First-principles data

| Compound | Case | Theory | Remark | Result |
|---|---|---|---|---|
| bare W(110) surface | reaction Mo(CO)6 → Mo(CO)5* + CO* at a full inhibitor layer of trimethoxy(propyl)silane (bound by Si(nPr)(OMe)3 → SiC5H13O2* + CH2O* + ½ H2; 2.0 per nm²), less one molecule per cell,, surface cell area 1.48 nm², p = 10 Pa | transition-state theory on r²SCAN+rVV10 | not checked against measurements; from a constrained structure, not a true saddle; the reference layer relaxed to a lower form; with estimated vibrations | decadic logarithm of the reverse reaction rate constant, k in s⁻¹, at 250 °C 9.2; lg of the reactive collision probability at the surface at 250 °C 0.0 |
| bare C54 TiSi2(001) surface | reaction HfCp2Me2 → C12H15Hf* + H* (by C-H scission; HfCp2Me2 = bis(cyclopentadienyl)dimethylhafnium), surface cell area 1.57 nm², p = 10 Pa | transition-state theory on r²SCAN+rVV10 | this method missed its lab check on sticking probabilities; a lower, reacted state exists; other bonds change too; the slab has a lower form | decadic logarithm of the reverse reaction rate constant, k in s⁻¹, at 250 °C 12.3 |